DFT results

Formula, Functional, Result
"conversion of surface-bound cyclo[C(CHC)CHCHCHCHCH] to cyclo[C(CHC)CHCCHCHCH] by O adatoms, with OH* as co-product, on Ru(0001)", rev-vdW-DF2, "transition-state C–H bond length for the bond being broken 1.56 Å; forming H-O bond distance at the TS 1.18 Å; ν_imag of the transition state (magnitude, slab frozen) 1262 cm⁻¹; net adsorbate charge at the transition state from Bader analysis -1.68 e; ZPE difference between transition state and initial state -0.17 eV"
surface reaction CH2CCHC_ads → CHCCHC_ads + H_ads on single-crystal Rh(111), rev-vdW-DF2, "transition-state C–H bond length for the bond being broken 1.51 Å; ν_imag of the transition state (magnitude, slab frozen) 814 cm⁻¹; net adsorbate charge at the transition state from Bader analysis -0.51 e; ZPE difference between transition state and initial state -0.15 eV"
*CH2CH + *O → *C2H2 + *OH on Mo(111), rev-vdW-DF2, "transition-state C–H bond length for the bond being broken 1.47 Å; forming H-O bond distance at the TS 1.27 Å; ν_imag of the transition state (magnitude, slab frozen) 1525 cm⁻¹; net adsorbate charge at the transition state from Bader analysis -1.73 e; ZPE difference between transition state and initial state -0.15 eV"